First-principles data

## WSSe, Br substituting for S in a sheet, 1 in 12
PET-OMat-S (machine-learned potential) results
substitution energy E_sub: 1.2 eV

## MnP-type nickel monosilicide, germanium atom occupying a silicon lattice site (GeSi), 1 out of 16
r2SCAN+rVV10 results
remark: doubtful: it includes the strain energy of another functional's geometry
substitution energy E_sub: 0.5 eV

## TaNbMo2P4 (No. 38), tungsten atom occupying a molybdenum lattice site (WMo) (site 1 of 2), 1 out of 6
MACE-MPA-0 (machine-learned potential) results
substitution energy E_sub: 0.4 eV

## chalcopyrite copper gallium diselenide, silver atom occupying a copper lattice site (AgCu), 1 out of 8
DFT (PBE) results
remark: doubtful: it includes the strain energy of another functional's geometry
substitution energy E_sub: 0.2 eV

## B2AsSb (No. 160), tin atom occupying an antimony lattice site (SnSb), 1 out of 7
r2SCAN meta-GGA results
remark: doubtful: it includes the strain energy of another functional's geometry
substitution energy E_sub: 0.8 eV

## Sn2STe (R-3m), P substituting for S, 1 in 7
r2SCAN meta-GGA results
substitution energy E_sub: 1.1 eV

## GaAl2N3 (Cm), Si substituting for Al (site 2 of 4), 1 in 8
DFT (PBEsol) results
remark: doubtful: it includes the strain energy of another functional's geometry
substitution energy E_sub: 2.6 eV

## ZrTaNb2N4 (No. 156), vanadium atom occupying a tantalum lattice site, 1 out of 4
PET-OMat-S (machine-learned potential) results
substitution energy E_sub: 0.5 eV

## Hf3TiC2N2 (No. 99), selenium atom occupying a nitrogen lattice site (SeN) (next to 2 Hf and 4 Ti), 1 out of 8
DFT (PBE) results
remark: doubtful
substitution energy E_sub: 2.6 eV

## 3C-gallium phosphide, selenium atom occupying a phosphorus lattice site (SeP), 1 out of 16
DFT-LDA results
substitution energy E_sub: 0.8 eV

## TiTaAl2 (No. 65), molybdenum atom occupying a tantalum lattice site (MoTa), 1 out of 9
PET-MAD-S 1.6 (machine-learned potential) results
substitution energy E_sub: 0.2 eV

## MoSTe (No. 164), selenium atom occupying a tellurium lattice site (SeTe), 1 out of 8
PW91 results
remark: doubtful: it includes the strain energy of another functional's geometry
substitution energy E_sub: -0.9 eV